DFT results

Q: What does HSE06 give for ordered Mg₀.₅Zn₀.₅In in No. 166?
A: The lowest zone-center optical phonon frequency (negative if imaginary) is 48.61 cm-1.

Task: estimate the MACE-MPA-0 (machine-learned potential) result for Li₂SrO₂ in No. 141.
Answer: lowest zone-center optical phonon frequency (negative if imaginary) -124.5 cm-1

Task: estimate the Tersoff (force field) result for beta-beryllium oxide.
Answer: lowest zone-center optical phonon frequency (negative if imaginary) 186.8 cm-1

Task: estimate the BEEF-vdW result for ordered In₀.₅Ga₀.₅As in No. 156.
Answer: lowest zone-center optical phonon frequency (negative if imaginary) 42.43 cm-1

Q: What does MACE-MPA-0 (machine-learned potential) give for Lu₂SbO₂ in No. 139?
A: The lowest zone-center optical phonon frequency (negative if imaginary) is 32.74 cm-1.

Task: estimate the PBEsol result for Ga₂Au₂Pd₃ in No. 12.
Answer: lowest zone-center optical phonon frequency (negative if imaginary) 66.09 cm-1

Q: What does r²SCAN give for Co₇Hf in No. 187?
A: The lowest zone-center optical phonon frequency (negative if imaginary) is -246.9 cm-1.

Q: What does r²SCAN give for Pb₂In in No. 139?
A: The lowest zone-center optical phonon frequency (negative if imaginary) is 11.74 cm-1.

Q: What does SevenNet-l3i5+D3(BJ) (machine-learned potential) give for Sc₂CI₂ in No. 166 (initial space group C2/m)?
A: The lowest zone-center optical phonon frequency (negative if imaginary) is 61.47 cm-1.

Task: estimate the PET-OMat-S (machine-learned potential) result for GeBi2Se4 in R-3m.
Answer: lowest zone-center optical phonon frequency (negative if imaginary) 23.74 cm-1

Task: estimate the PET-OMat-S (machine-learned potential) result for V2RuNi3 in P4/mmm.
Answer: lowest zone-center optical phonon frequency (negative if imaginary) 97.95 cm-1

Q: What does PET-OMat-S (machine-learned potential) give for Al4N3P in Amm2?
A: The lowest zone-center optical phonon frequency (negative if imaginary) is 165.8 cm-1.

Q: What does PET-OMat-S (machine-learned potential) give for Pd₅TaSi in No. 123?
A: The lowest zone-center optical phonon frequency (negative if imaginary) is 103.2 cm-1.

Q: What does PBEsol give for MgGe₂O₅ in No. 2?
A: The lowest zone-center optical phonon frequency (negative if imaginary) is 133.4 cm-1, the mean electronic dielectric constant ε∞ is 3.849 and the directionally averaged long-wavelength refractive index is 1.962.

Q: What does MACE-MPA-0 (machine-learned potential) give for CoPdFe in Imm2?
A: The lowest zone-center optical phonon frequency (negative if imaginary) is 137.8 cm-1.

Task: estimate the PBEsol result for Bi₂K₆SC₄O₁₆ in No. 203.
Answer: lowest zone-center optical phonon frequency (negative if imaginary) -190.2 cm-1